DFT results

- Ga2AlAs3 in P3m1: PBE0 calculated max. energy gap near EF 2.395 eV, calculated HOMO-LUMO energy gap ΔEHL 2.395 eV
- CuZn2GaS4 in I-42m, Sn substituting for Ga, 1 in 4: WC calculated max. energy gap near EF 0.651 eV, calculated HOMO-LUMO energy gap ΔEHL 0.000 eV
- TiSiO4 (titanium orthosilicate) in Cmmm, gallium incorporated on the titanium sublattice (Ga(Ti)), 1 out of 4: PBE calculated max. energy gap near EF 1.699 eV, calculated HOMO-LUMO energy gap ΔEHL 0.000 eV
- BNbO4 in I41/amd, neutral O interstitial, 36-atom cell: PBE calculated max. energy gap near EF 2.602 eV, calculated HOMO-LUMO energy gap ΔEHL 2.602 eV
- Zn2HgCdSe2S2 in Pm, lithium incorporated on the mercury sublattice (Li(Hg)), 1 out of 4: r2SCAN calculated max. energy gap near EF 1.183 eV, calculated HOMO-LUMO energy gap ΔEHL 0.000 eV
- 4H-carborundum in P63mc, aluminum incorporated on the silicon sublattice (Al(Si)) (site 1 of 2), 1 out of 16: PBEsol calculated max. energy gap near EF 1.937 eV, calculated HOMO-LUMO energy gap ΔEHL 0.000 eV [lab value: undoped SiC (4H, P63mc): band gap 3.26 eV (below 5 K)]
- CsLaS2 in R-3m, Cd substituting for La, 1 in 7: PBEsol calculated max. energy gap near EF 2.232 eV, calculated HOMO-LUMO energy gap ΔEHL 0.000 eV
- NaLiNb2O6 in R3, neutral Nb-on-Na antisite, 40-atom cell: r2SCAN+D3(BJ) calculated max. energy gap near EF 2.582 eV, calculated HOMO-LUMO energy gap ΔEHL 0.000 eV